Simulation summary

crystal & case & theory & work function [eV] \\
\hline
HfNbAg & (100) film, about 8 Å thick & r2SCAN & 3.66 \\